Simulation summary

TiWIrCu (P4mm) by LDA (VWN) → DOS within ~0.2 eV of E_F 0.801 states/eV per atom, avg. Fermi velocity v_F 2.263 10⁵ m/s
Ba₂SrTi₃O₉ (P4/mmm), ε_[001] = +1%, uniaxial by rigid-ion Morse (force field) → strain-induced change in total energy 0.533 meV/atom, σ_uniaxial (tensile > 0) 1.360 GPa
Ge₂SSe (P2₁/m) by optB88-vdW → V/N 24.1 Å³ per atom
ScMg2Se3F (P-6m2), -3% biaxial strain in the (0001) plane by WC → strain-induced change in total energy 20.28 meV/atom, mean in-plane stress (negative in compression) -6.191 GPa
InGaP₂ (P3m1), (0001) in-plane biaxial strain of +1.5% by HSE06@PBE → calculated E_g^dir 1.195 eV [experiment: unstrained Ga0.5In0.5P (alloy, F-43m): band gap 1.98 eV]
half-Heusler MgNiBi, 2 GPa by r2SCAN meta-GGA (remark: without LO-TO splitting) → ω_max(Γ) 238 cm^-1
GaAl₃PAs₃ (Pm) by DFT (PBEsol) → E_f -0.43 eV/atom
ZrSnSe4 (P-4m2) by PET-OMAD-S (machine-learned potential) → V/N 24.5 Å³ per atom
iridium monosilicide (P2₁3) by DFT (PBE) → bulk modulus 249 GPa
WMoO₆, two-dimensional structure by DFT (PBE) (remark: doubtful) → CBM depth below vacuum 7.68 eV
AuCu₂ (P3̄m1), ε_[0001] = -3%, uniaxial by PET-OMAD-S (machine-learned potential) → lowest zone-centre optic mode frequency (negative when imaginary) 86.72 cm^-1
In₃GaP₄ (P4̄3m), ε_[110] = -1%, uniaxial by MACE-MPA-0+D3(BJ) (machine-learned potential) → strain-induced change in total energy 0.690 meV/atom, σ_uniaxial (tensile > 0) -0.914 GPa
TaSi4C3Ge2 (P3m1) by vdW-DF-cx → calculated band gap E_g 0.00 eV
β-Ge3N4 (P63/m), -1% biaxial strain in the (0001) plane by DFT (PBE) → mean in-plane stress (negative in compression) -4.029 GPa
NbAg₃ (Pm3̄m) by DFT (PBE) → lowest zone-centre optic mode frequency (negative when imaginary) 63.32 cm^-1
Sn₁₃Si₃ (P3m1) by MACE-MPA-0 (machine-learned potential) (remark: without LO-TO splitting) → ω_max(Γ) 316 cm^-1